Computed values

Crystal, Symmetry, System, Method, Remark, Result
Hf2 Mg1 O5, "Cmcm, no. 63", -, SevenNet-0+D3(BJ) (machine-learned potential), without LO-TO splitting, highest zone-center phonon frequency 699 cm-1
In7GaP4As4, Pmm2, -, PET-MAD-S 1.6 (machine-learned potential), -, volume 26.3 Å³/atom
Pt1 S4 Zr1, "P2/m, no. 10", -, PBE0@PBE, "doubtful: the step to a band edge, which was taken from another method's bands, may not hold here", calculated band gap 1.80 eV
Mo2 N7 W5, "P-6m2, no. 187", uniaxially strained by +1% along [0001], DFT (r2SCAN), -, lattice constant a 2.853 Å; lattice constant c 20.42 Å; density 13.95 g/cm³; mean distance to the nearest neighbour 2.174 Å; shortest distance from N to its first shell of neighbours 2.141 Å; longest distance from N to its first shell of neighbours 2.265 Å
In2 Se1 Te1, "R3m, no. 160", -, DFT (LDA), doubtful, shear modulus (Hill average) 14.20 GPa; Young's modulus (Hill average) 36.42 GPa; elastic constant C11 63.67 GPa; elastic constant C12 20.63 GPa; elastic constant C13 15.81 GPa; elastic constant C33 33.38 GPa
silicon(IV) oxide (SiO2), "C2/c, no. 15", uniaxially strained by +1.5% along [001], non-SCC DFTB (tight binding), -, "energy relative to the unstrained cell 0.368 meV/atom; uniaxial stress, positive in tension 0.570 GPa"
Mg1 S4 Zn3, "Pm, no. 6", -, LAK, -, mean electron effective mass 0.24 m_e
Hf1 N5 Nb2 Ta2, "I4mm, no. 107", -1.6% (001) biaxial strain, DFT-PBEsol, -, strain normal to the (001) plane 0.728 %
TaNbP2, Imm2, -, PET-MAD-S 1.6 (machine-learned potential), -, lowest optical phonon at the zone centre (negative if imaginary) 148.2 cm⁻¹
Ga1 N3 Sc1 Y1, "P3m1, no. 156", -, GLLB-SC, -, hole mass (harmonic mean over directions) 0.710 m_e
NiAl2, Fm-3m, -, DFT (LDA), -, volume 14.5 Å³/atom
O8 Ti3 Zr1, "C222, no. 21", -1.2% (100) biaxial strain, GFN1-xTB (tight binding), -, volume 10.7 Å³/atom
Al3 Ga3 N1 P5, "Pmm2, no. 25", -, PET-OMAD-S (machine-learned potential), without LO-TO splitting, highest zone-center phonon frequency 496 cm-1
Al1 As2 B1, "Cm, no. 8", +0.5% (001) biaxial strain, DFT-PBEsol, -, volume 18.9 Å³/atom
Ca2 F6 Sr1, "P-3m1, no. 164", -, DFT (r2SCAN), -, lowest optical phonon at the zone centre (negative if imaginary) 97.70 cm⁻¹
Cs2HgS2, Pbam, +2.4% biaxial strain in the (010) plane, HSE06@PBE, -, calculated band gap 3.30 eV
Co2 Ta1, "Fd-3m, no. 227", -, DFT-PBEsol, -, formation energy -0.26 eV/atom
ilmenite-type ZnGeO3, R-3, -, PET-OMat-S (machine-learned potential), -, volume 10.3 Å³/atom
lead zirconate titanate 50/50 (Pb2ZrTiO6), "Pmm2, no. 25", -, DFT-PBEsol, -, volume 13.6 Å³/atom
C2 N3 Ti4 W1, "R3m, no. 160", -, PET-MAD-S 1.6 (machine-learned potential), -, volume 9.9 Å³/atom
Ca3HfCAs2, P-6m2, -, MACE-MPA-0 (machine-learned potential), -, volume 25.1 Å³/atom
Al2 As3 In2 P1, "Amm2, no. 38", -, DFT-PBE, -, energy relative to the Fmm2 order 3.112 meV/atom
Cs1 F6 Ge1 Rb1, "P3m1, no. 156", -, DFT-PBE, -, density 3.950 g/cm³; mean distance to the nearest neighbour 2.112 Å; lattice constant a 6.107 Å; mean distance from the Cs site to its 12 nearest neighbours 3.232 Å
α-trisilicon tetranitride, -, +1.5% biaxial (0001) strain at constant perpendicular cell length, DFT-PBE, doubtful, hole mass (harmonic mean over directions) 1.364 m_e; energy relative to the unstrained cell 7.657 meV/atom